First-principles data

We ran ωB97M-V/SMD//B3LYP-D4 on cleavage of the Zr–O bond of Zr(OH)₃–OSi(OH)₃, a molecular model of zirconium silicate, by H₂O₂ in aqueous solution with retention of the O–O linkage (1 M etchant, 3 more waters treated explicitly, bond from the metal to the incoming group forms first) (remark: this method missed its lab check; the change with temperature is unreliable; the metal has fewer neighbors than in many solids, so may react far more easily than its film; the metal may hold too few waters; ωB97M-V's barriers on metals are below measured ones; forms with a further bridge, which can be much lower, were left out) and found that its Gibbs free energy of activation ΔG‡ at 80 °C for the greatest climb from the reactants or any previously reached minimum is 46.2 kJ mol⁻¹ and its log10 of the per-bond transition state theory rate in s⁻¹ at 80 °C in 1 M etchant is 6.0.
When gaseous CrO2(OH)2 (name: dihydroxodioxochromium) is calculated with ωB97X-D3(BJ), the zero-point energy is 0.960 eV, the harmonic wavenumber of the lowest-frequency vibration is 234 cm⁻¹ and the highest harmonic vibrational frequency is 3855 cm⁻¹.
When an In atom (neighbours O at 2.12, 2.16, 2.18, 2.19, 2.22 and 2.26 Å; nearest metal In at 2.98 Å) in indium zinc oxide (amorphous, 5 In per 1 Zn) (defect-free, melt-quenched sample 1) is calculated with LAK ΔSCF on r2SCAN geometries (remark: not checked against measurements; a learned potential made the glass), the XPS chemical shift ΔEb of the In 3d level relative to its mean in the defect-free film is 0.02 eV.
When an O atom (bonded to 2 In and 1 Ga at 1.84 to 2.28 Å) in amorphous phase of In-Ga-Zn-O with 2:1:3 cation stoichiometry (defect-free, melt-quenched sample 2) is calculated with DFT-r2SCAN (remark: such values missed their lab check; a learned potential made the glass; the sign means little, as η is near 1), the ¹⁷O quadrupolar coupling constant C_Q is -3.96 MHz and the EFG tensor asymmetry is 0.93.
When the reaction cyclo[C(CHCH)CH(O)CHCHCHCH]* + O* → cyclo[C(CHC)CH(O)CHCHCHCH]* + OH* on Ru(10-11) is calculated with harmonic transition-state theory on rev-vdW-DF2 (remark: this method missed its lab check on barriers), the log10 of the forward rate constant in s⁻¹ at 200 °C, per site at unit coverages is 0.4, the log10 of the forward rate constant in s⁻¹ at 300 °C, per site at unit coverages is 2.6, the log10 of the forward rate constant in s⁻¹ at 400 °C, per site at unit coverages is 4.1 and the log10 of the reverse rate constant in s⁻¹ at 300 °C, per site at unit coverages is 3.9.
When an unsupported w-ZnO(112̄0) film (P6_3mc, 10 cation layers) (nothing adsorbed on either face) is calculated with r2SCAN on r2SCAN+rVV10 geometries (remark: not checked against measurements), the surface energy per unit area (mean of both faces) is 1.17 J/m2, the relative energy (bulk P63mc wurtzite taken as zero) is 211.6 meV per cation and the vacuum-level difference ΔE_vac between the two sides (absolute value) is 0.00 eV.
We ran HSE06 on r2SCAN geometries on an In atom (with a share of the trapped electrons; neighbours O at 2.14, 2.14, 2.15 and 2.16 Å; nearest metal In at 3.13 Å; 1.84 Å from the defect) at an O vacancy (charge 0; the missing O was bonded to 3 In; nearest metals In at 1.8 Å, In at 2.3 Å, In at 2.3 Å, In at 3.1 Å and In at 3.6 Å) in amorphous phase of In-Ga-Zn-O with 10:1:1 cation stoichiometry (remark: such values missed their lab check, which had only other elements; a learned potential made the glass; it may ionize in a larger cell) and found that its ¹¹⁵In NMR quadrupolar coupling parameter C_Q is 247 MHz and its EFG tensor asymmetry is 0.64.
We ran scalar-relativistic Hartree-Fock on a single gas-phase pair of neutral Sr and Au atoms (lowest-energy state found, with respect to the isolated atoms) (remark: not checked against measurements) and found that its energy relative to the separated atoms at R = 0.35 Å is 10189.6 eV, its energy relative to the separated atoms at R = 0.4 Å is 7027.5 eV, its energy relative to the separated atoms at R = 0.45 Å is 4939.7 eV, its energy relative to the separated atoms at R = 0.5 Å is 3505.1 eV, its energy relative to the separated atoms at R = 0.6 Å is 1889.2 eV and its energy relative to the separated atoms at R = 0.7 Å is 1102.6 eV.
When Si-doped wurtzite Al₀.₆₇Sc₀.₃₃N with Si on 12.5% of cation sites and charge-compensating vacancies on 4.17% of cation sites (σ = 0, single SQS configuration, Al₂₄Sc₁₆Si₆N₄₈) is calculated with DFT (LDA) (remark: the same calculation in r2SCAN+rVV10 missed its lab check), the thickness-extensional coupling factor squared, k_t² is 19.2 %.
When gaseous HCNH (name: iminomethyl radical) is calculated with r2SCAN-D4//ωB97X-D3(BJ) (remark: this method's mean absolute error is over its lab check's limit), the adiabatic electron affinity is 0.20 eV.
We ran optB86b-vdW on r2SCAN geometries on Ge on Ti's site in TiAl3 (I4/mmm) (remark: not checked against measurements) and found that its solution energy of Ge relative to bulk Ge and bulk Ti is 2.61 eV.
When the reaction O-H* + HfCp(NMe2)3 → O-Hf(C5H5)(NMe2)2* + HNMe2 (HfCp(NMe2)3 = (cyclopentadienyl)tris(dimethylamido)hafnium) at a full inhibitor layer of trimethoxy(phenyl)silane (bound by SiPh(OMe)3 + H* → SiC8H11O2* + CH4O; 2.1 per nm²) on OH-terminated amorphous SiO₂ (4.1 OH nm⁻²) (1.45 nm² supercell) is calculated with rev-vdW-DF2//r2SCAN+rVV10 (remark: not checked against measurements; one patch of a glass that a learned potential made; the slab has a lower form), the reaction energy from the separated reactants to the adsorbed products is 0.51 eV and the overall energy change of reaction from isolated reactants to isolated products is 0.13 eV.
We ran HSE06 on r2SCAN geometries on a Ga atom (bonded to 5 O; 3.92 Å from the defect) at an O vacancy (charge 0; the missing O was bonded to 2 In and 1 Zn; nearest metals In at 1.7 Å, Zn at 1.8 Å, In at 1.9 Å, In at 3.3 Å and Zn at 3.3 Å) in amorphous phase of In-Ga-Zn-O with 3:1:1 cation stoichiometry (remark: such values missed their lab check; a learned potential made the glass; it may ionize in a larger cell; includes a lasting rearrangement of the glass) and found that its ⁷¹Ga quadrupole coupling C_Q (eQV_zz/h) is 15.9 MHz.
We ran B2GP-PLYP-D3(BJ)//ωB97X-D3(BJ) on the gas-phase electron-impact dissociative ionization SiF₃(OH) + e⁻ → F⁺ + SiF₂(OH) + 2e⁻ (remark: not checked against measurements) and found that its reaction threshold energy from thermochemistry at 0 K is 24.34 eV.
We ran DFT-r2SCAN on B19 WIr (remark: not checked against measurements) and found that its EPC constant λ is 0.507, its transport e-ph coupling strength in the a direction, λtr,a is 0.520, its λtr (∥ b) is 0.552, its transport EPC constant λtr (c axis) is 0.410 and its logarithmic mean phonon energy, ω_log is 16.8 meV.
We ran LC-ωPBE-D3(BJ)/SMD//B3LYP-D4 on the aqueous cleavage of the Sn-O bond of Sn(OH)3-OGa(OH)2(H2O) (a cluster model of an oxide of In, Ga, Zn or Sn, such as IGZO or ITO) by HF (3 further explicit waters, etchant at 1 mol/L, a path on which the metal first binds the new group) (remark: this method missed its lab check; includes the metal's uptake of water; the metal may hold too few waters; forms with a further bridge, which can be much lower, were left out) and found that its Gibbs free energy of the reactant complex relative to the separated reactants at 25 °C is -61.2 kJ mol⁻¹, its Gibbs energy of activation Δ‡G for TS1 measured from the isolated reactants (formation of the Sn-F bond, 25 °C) is -20.0 kJ mol⁻¹, its ΔG of the intermediate vs. separated reactants (bond intact, new ligand other than H2O on the metal, 25 °C) is -91.1 kJ mol⁻¹, its G_rel(TS2) at 25 °C (Sn–O bond rupture, isolated reactants = 0) is -35.5 kJ mol⁻¹ and its relative Gibbs energy of the post-reaction complex (25 °C, separated reactants as zero) is -79.1 kJ mol⁻¹.